Calculated properties

When AlHF adsorbed on the Al/Ir-terminated IrAl(110) surface is calculated with rev-vdW-DF2 (remark: a bond is so stretched that an adsorbate may be little more than its pieces), the net Bader charge on the adsorbate is 1.03 e, the work function change on adsorption (one adsorbate per 1.02 nm²) is 0.25 eV and the highest harmonic wavenumber of the adsorbate is 1967 cm-1. We ran DFT (r2SCAN) on an In atom (bonded to 4 O; to 5 O without the defect; 2.48 Å from the defect) at an O vacancy holding one H (charge +1; as H on metal; the missing O was bonded to 2 In and 1 Ga; nearest metals Ga at 1.8 Å, In at 2.6 Å, In at 2.6 Å, Ga at 2.9 Å and In at 3.6 Å) in amorphous In-Ga mixed oxide with a molar In-to-Ga ratio of 3:1 (remark: not checked against measurements; a learned potential made the glass; without the cell's charged background, about 0.2 eV higher per unit of positive charge; with the core hole its sign may differ) and found that its initial-state In 1s binding-energy shift (relative to its element's mean in the defect-free film) is 0.25 eV and its initial-state In 1s binding-energy shift (relative to the same atom without the defect) is 0.12 eV. We ran RPBE on Cr at the Cu/α-Al₂O₃ coincidence phase boundary, (111) plane of Cu against the O-terminated (0001) plane of α-Al₂O₃ (one solute atom per 0.72 nm², matched at 13:4 surface cells, rotated by 13.9°, Al2O3 strained by -4.2% and -4.2%) (remark: the same calculation in r2SCAN missed its lab check; an idealized interface, with no sites tried inside the Al2O3; a lower, rearranged form isn't counted; the host has moments that may be an artifact; the conductor would break within itself first; the fracture surfaces are metastable; the bare oxygen-rich face may have a lower form) and found that its Rice-Wang change in the work of separation per solute atom (negative if embrittling) (solute on the Cu fracture surface) is 3.21 eV. We ran ωB97M-V without VV10//ωB97X-D3(BJ) on gaseous Se(iPr)2 (name: diisopropylselenium) and found that its dipole moment is 1.55 D. When a surface Ga atom (bonded to 3 O, and to Cl of the adsorbate; 1.3 Å below the adsorbate-free surface's top heavy atom) beside reacted Si2Cl6 (split into Cl5Si2 (on O) and Cl (on Ga)) on InGaZnO₄ (amorphous, 6.9 surface OH per nm²) (coverage 0.86 per nm²) is calculated with r2SCAN on r2SCAN+rVV10 geometries (remark: one small patch, and a learned potential made the glass; the surface is metastable, as it has a lower form; other products may be lower), the Bader charge of Ga (ground state) is 1.82 e and the Bader charge of Ga (with the core hole, counting its charge) is 2.19 e. When an O atom (bonded to 2 In, 1 Ga and 1 Zn; 3.32 Å from the defect) at an O vacancy (charge +2; the missing O was bonded to 4 In; nearest metals In at 1.8 Å, In at 2.2 Å, In at 2.2 Å, In at 2.8 Å and In at 3.6 Å) in amorphous In-Ga-Zn oxide (In:Ga:Zn = 5:1:6) is calculated with DFT (r2SCAN) (remark: not checked against measurements; a learned potential made the glass; includes a lasting rearrangement of the glass; without the cell's charged background, about 0.2 eV higher per unit of positive charge; with the core hole its sign may differ), the initial-state O 1s binding-energy shift (relative to its element's mean in the defect-free film) is 0.06 eV and the initial-state O 1s binding-energy shift (relative to the same atom without the defect) is -0.14 eV. We ran r2SCAN-D4//ωB97X-D3(BJ) on the AlF₂ + HF abstraction channel of the gas-phase H + AlF₃ reaction and found that its reaction enthalpy at 298 K is 77.2 kJ/mol. We ran RPBE on off-center Cl on Al's site in Cu2Al3 (P-3m1) (the 1a Al site) (remark: not checked against measurements) and found that its formation energy relative to that of Cl's most stable site (extreme Cu-rich limit, where a native defect costs no energy) is 0.34 eV, its formation energy relative to that of Cl's most stable site (extreme Al-rich limit, where a native defect costs no energy) is 0.87 eV and its formation energy relative to that of Cl's most stable site (chemical potentials midway between their two extremes) is 0.61 eV.